First-principles data

Task: estimate the SevenNet-l3i5 (machine-learned potential) result for Ru<sub>2</sub>NiPtAl<sub>4</sub> in Cmmm, orthorhombic.
Answer: average volume per atom 13.4 Å³ per atom

Task: estimate the SG4 result for Cu<sub>6</sub>Hf<sub>2</sub>ZrAs<sub>6</sub> in P-31m, trigonal (remark: doubtful: it includes the strain energy of another functional's geometry).
Answer: formation energy from the elements -0.45 eV atom⁻¹

Q: What does DFT-HSE06 give for PdNb2Te5Se in Cm (remark: doubtful: it includes the strain energy of another functional's geometry)?
A: The formation energy from the elements is -0.58 eV atom⁻¹.

Q: What does DFT-HSE06 give for Gd substituting for Nb (site 2 of 2) in BiNbO4 in P-1 (1 in 4)?
A: The substitution energy is 1.95 eV.

Q: What does DFT-r2SCAN give for BaPd2P in I41/amd?
A: The near-Fermi-level density of states (DOS, window half-width ≈ 0.4 eV) is 0.363 states/eV per atom.

Q: What does r2SCAN+SOC give for a Ga substitutional on Ge (next to 3 Ge, 5 Mo and 2 Si) in Mo<sub>3</sub>Ge<sub>4</sub>Si<sub>2</sub> in C2/m, monoclinic (1/12 substitution)?
A: The near-Fermi-level density of states (DOS, window half-width ≈ 0.4 eV) is 0.226 states/eV per atom.

Q: What does DFT-r2SCAN give for La2PtGa in P21/m?
A: The average volume per atom is 26.9 Å³ per atom.

Task: estimate the WC result for the (001) surface of Mg2Pd2Ga3 in C2/m (6.2 Å film).
Answer: work function Φ 4.08 eV

Task: estimate the vdW-DF result for a neutral missing Y atom in LaYAuSi<sub>3</sub> in Fmmm, orthorhombic (24-atom simulation cell, with respect to the elemental phases) (remark: doubtful: it includes the strain energy of another functional's geometry).
Answer: E<sub>f</sub> 3.31 eV

Task: estimate the r2SCAN+rVV10 result for a neutral missing Ni atom in LaScNi<sub>2</sub>Sn<sub>2</sub> in C2/m, monoclinic (24-atom simulation cell, with respect to the elemental phases).
Answer: E<sub>f</sub> 1.06 eV

Q: What does SCAN+rVV10 give for NbMoGe<sub>4</sub> in C2/m, monoclinic?
A: The calculated bandgap is 0.00 eV.

Task: estimate the DFT-PBEsol result for Ni<sub>5</sub>AgAu<sub>2</sub>In<sub>16</sub> in I222, orthorhombic.
Answer: formation energy from the elements -0.14 eV atom⁻¹

Task: estimate the PBEsol+DMFT result for VSn3S4Se4 in P2/m.
Answer: highest long-lived on-site d-electron moment in the paramagnetic (PM) phase 0.887 μ_B and largest instantaneous d-shell magnetic moment 1.930 μ_B

Task: estimate the DFT-PBEsol result for a Ru substitutional on Si in triiron silicide in Fm-3m, cubic (1/8 substitution).
Answer: substitution energy 2.57 eV

Task: estimate the r2SCAN+rVV10 result for a Cd substitutional on Ga (4-fold site) in Ga<sub>2</sub>Al<sub>4</sub>N<sub>3</sub>P<sub>3</sub> in Cm, monoclinic (1/4 substitution).
Answer: calculated energy of the lowest unoccupied state relative to the highest occupied state 0.000 eV

Task: estimate the PBEsol+DMFT result for CaPtPdGe<sub>2</sub> in I-4m2, tetragonal.
Answer: highest long-lived on-site d-electron moment in the paramagnetic (PM) phase 0.019 μ_B, largest instantaneous d-shell magnetic moment 0.700 μ_B and quasiparticle mass renormalization 1.006

Q: What does DFT-HSE06 give for Zr2Pt2AlBi in I-42d, no. 122?
A: The average electron effective mass is 0.66 m₀.

Task: estimate the SCAN+rVV10 result for the (001) face of Sc<sub>2</sub>N in I4<sub>1</sub>/amd, tetragonal (thickness t = 4.7 Å).
Answer: calculated bandgap 0.00 eV

Task: estimate the DFT-HSE06 result for Ir substituting for Sr in tetragonal SrTiO3 in I4/mcm (1 in 8).
Answer: substitution energy 10.38 eV

Task: estimate the DFT-r2SCAN result for the (100) surface of NaMg2AlS4 in I-42m (15.0 Å film).
Answer: calculated min. direct gap 2.753 eV

Task: estimate the DFT-PBEsol result for a neutral Cu-on-Pt antisite defect (4-fold site) in Ba<sub>2</sub>Pt<sub>3</sub>CuGe<sub>4</sub> in P-4m2, tetragonal (30-atom supercell).
Answer: near-Fermi-level density of states (DOS, window half-width ≈ 0.4 eV) 0.505 states/eV per atom

Q: What does r2SCAN+rVV10 give for a 2D slab of cobalt(II) fluorosulfate in P-3, trigonal (1-layer)?
A: The CBM depth below vacuum is 4.62 eV.

Task: estimate the PET-OMat-S (machine-learned potential) result for Ca<sub>6</sub>Zn<sub>5</sub>Ga in Cmmm, orthorhombic.
Answer: formation energy from the elements -0.29 eV atom⁻¹

Q: What does HSEsol give for Ba<sub>2</sub>Zr<sub>3</sub>O<sub>8</sub> in C2/m, monoclinic?
A: The calculated bandgap is 5.42 eV.

Task: estimate the DFT-PBEsol result for the (101) face of Rb<sub>2</sub>ZrCl<sub>4</sub>Br<sub>2</sub> in I4/m, tetragonal (thickness t = 6.0 Å).
Answer: ionization potential 6.76 eV

Task: estimate the MACE-MPA-0 (machine-learned potential) result for I substituting for Te (site 1 of 4) in Ge4STe3 in Cm (1 in 12).
Answer: substitution energy 0.08 eV

Task: estimate the DFT (LDA) result for a neutral missing vanadium atom in KAg<sub>2</sub>VO<sub>4</sub> in I-42m, tetragonal (32-atom simulation cell, with respect to the elemental phases) (remark: doubtful: it includes the strain energy of another functional's geometry).
Answer: E<sub>f</sub> 14.06 eV

Q: What does revTPSS give for a neutral missing K atom in KNaS in P4/nmm, tetragonal (24-atom simulation cell, with respect to the elemental phases) (remark: doubtful: it includes the strain energy of another functional's geometry)?
A: The E<sub>f</sub> is 2.96 eV.

Task: estimate the DFT (LDA) result for the (110) surface of CsBiN in C2/m (9.2 Å film).
Answer: calculated bandgap 0.00 eV

Q: What does HSE06+D3(BJ) give for sulfuric anhydride in P2<sub>1</sub>/c, monoclinic?
A: The calculated maximum gap around the Fermi energy is 7.778 eV and the calculated energy of the lowest unoccupied state relative to the highest occupied state is 7.778 eV.

Task: estimate the DFT-PBEsol result for a Ni substitutional on Mg (site 1 of 2) in Mg<sub>3</sub>Sc<sub>9</sub>O<sub>2</sub> in P-3m1, trigonal (1/6 substitution).
Answer: substitution energy 0.00 eV

Q: What does rev-vdW-DF2 give for a sheet of SnSSe in P63mc (3 layers) (remark: doubtful)?
A: The CBM depth below vacuum is 6.17 eV.